We ran PBEsol on ordered Co2Ge0.75Si0.25 [Pmm2, No. 25] (on the lattice of Pd8Ge3Si) and found that its magnetic moment per atom is 0.7 μ_B/atom.
We ran PBE+D3 on ordered AlAs0.5Sb0.5 [P3m1, No. 156] (+1% uniaxial strain along [1-100]) and found that its calculated electronic band gap is 0.5 eV.
We ran HSE06 on half-Heusler titanium nickel stannide [F-43m, No. 216] and found that its calculated electronic band gap is 0.6 eV.
When half-Heusler TaFeSb is calculated with MACE-MPA-0 (machine-learned potential), the ΔHf is -0.2 eV per atom.
When ordered MoS0.5Se1.5 [P-3m1, No. 164] is calculated with PBE+D3(BJ), the average volume per atom is 19 Å³/atom.
When InAlAsSb [R3m] is calculated with PBE+D3 (remark: doubtful), the DOS near EF (about ±0.2 eV) is 0.046 states/eV per atom.
We ran LAK on O6 Si2 Ti1 [C2, No. 5] (-1% uniaxial strain along [010]) (remark: doubtful) and found that its electron effective mass is 8.41 m₀.
When Ag2 Co1 Ta1 [Imm2, No. 44] (at 3 GPa) is calculated with PBEsol, the average volume per atom is 15 Å³/atom.